Calculated properties

## Ca3O2Br2 (space group C2/m)
DFT-r2SCAN results
V/N: 22.2 Å3/atom

## Li(CF₄)₃(PF₆) (space group P1̄, #2)
r²SCAN+rVV10 results
modulus of rigidity (G): 5 GPa
Young's modulus E: 12 GPa

## FeTe (space group P6₃/mmc, #194), double counting: following, bands: pbesol, kelvin: 600
PBEsol+DMFT at 600 K results
share of the density of states projected onto magnetic ions at the poorer gap edge in dynamical mean-field theory (0 if there is no gap or a wide band sets it): 0.00 %

## MoSe (space group C2/m, #12)
DFT-r2SCAN results
D_calc: 7.13 g/cc
energy relative to competing phases: 46 meV/atom
cohesive energy per atom: 4.59 eV/atom
D(EF): 0.08 per eV per atom

## In4WO5 (space group P-3m1)
DFT-r2SCAN results
maximum local magnetic moment: 0.77 μ_B
magnetization: 0.10 T
abs((N_↑ − N_↓)/(N_↑ + N_↓)) at EF: 50 %
lowest energy among non-FM spin configurations, referenced to FM: 13 meV per magnetic atom

## Mo₅NiP₂ (space group P4̄, #81)
r²SCAN+rVV10 results
V/N: 13.8 Å3/atom

## CaBi2SiO6 (space group Pnma)
DFT-r2SCAN results
D_calc: 6.43 g/cc
energy relative to competing phases: 38 meV/atom
cohesive energy per atom: 5.09 eV/atom

## LiMn3 (space group Fm-3m)
DFT-r2SCAN results
V/N: 14.6 Å3/atom

## Ba5CAs2 (space group I-42d)
DFT-r2SCAN results
V/N: 39.6 Å3/atom

## V₃Fe₅Zn₂ (space group P4mm, #99)
DFT-r2SCAN results
E_form: -0.06 eV/atom

## NiCoSe₄ (space group P2₁/c, #14)
DFT-r2SCAN results
E_form: -0.32 eV/atom

## Y₂Cr₂C₃(311̄) slab (space group C2/m, #12)
DFT-r2SCAN results
electron work function: 3.17 eV

## Ru₃O₄ (space group P2/m, #10)
DFT-r2SCAN results
magnetic moment: 0.02 μB/atom

## HfCu₂ (space group Imma, #74)
the learned potential PET-MAD, at its own relaxed structure and not DFT's results
mean atomic volume of the MLFF-optimized structure: 14.82 Å3/atom
formation energy ΔEf with structures relaxed and evaluated by a machine-learned interatomic potential: -0.141 eV/atom
MLIP energy above competing phases (MLIP-relaxed structures): 38 meV/atom

## Li5Cr6O12 (space group C2/c)
r²SCAN+U results
remark: the magnetic order is undecided
magnetic moment: 0.00 μB/atom

## MgTeO₃ (space group Pbca, #61)
r²SCAN+rVV10 results
D_calc: 4.66 g/cc
energy relative to competing phases: 23 meV/atom
cohesive energy per atom: 4.51 eV/atom